Simulation summary

Crystal & Symmetry & Case & Theory & Remark & Surface energy [J/m2] \\
\hline
(110)-oriented TiPt surface & P4/mmm & slab thickness = 17.7 Å & MEAM (force field) & - & 2.87 \\
(110)-oriented Pt$_{4}$PdZn$_{5}$ surface & P4/mmm & slab thickness = 6.0 Å & DFT-PBEsol & - & 1.79 \\
(10$\bar{1}$1)-oriented RuCo$_{6}$ surface & R$\bar{3}$ & slab thickness = 8.3 Å & DFT-PBEsol & - & 3.00 \\
(11$\bar{2}$0)-oriented MnFeNi$_{2}$ surface & R3m & slab thickness = 7.3 Å & SevenNet-l3i5 (machine-learned potential) & - & 2.27 \\
(10$\bar{1}$1)-oriented HfV$_{6}$Sn$_{6}$ surface & P6/mmm & slab thickness = 12.4 Å & DFT-r2SCAN & - & 1.50 \\
(010)-oriented Ru$_{3}$CuAl$_{6}$ surface & Amm2 & slab thickness = 8.7 Å & DFT-HSE06 & doubtful: it includes the strain energy of another functional's geometry & 1.77 \\
MgZnO2 & Pmmn & (100) surface, 9.0 Å film & DFT-r2SCAN & doubtful: it includes the strain energy of another functional's geometry & 2.08 \\
Ni2CuAl2 & P3m1 & (11-20) surface, 5.9 Å film & vdW-DF2 & doubtful: it includes the strain energy of another functional's geometry & 1.32 \\
(10$\bar{1}$0)-oriented URhIn surface & P$\bar{6}$2m & slab thickness = 12.3 Å & DFT-HSE06 & doubtful: it includes the strain energy of another functional's geometry & 1.24 \\
(100)-oriented LaAuZn$_{2}$In surface & I$\bar{4}$m2 & slab thickness = 6.5 Å & r2SCAN+D4+SOC & doubtful: it includes the strain energy of another functional's geometry & 1.16 \\
(100)-oriented Cu$_{2}$Ge surface & P4/nmm & slab thickness = 9.2 Å & DFT (LDA) & doubtful: it includes the strain energy of another functional's geometry & 1.42 \\
In2AlN3 & P-3m1 & (10-10) surface, 8.2 Å film & DFT-PBEsol & - & 2.10 \\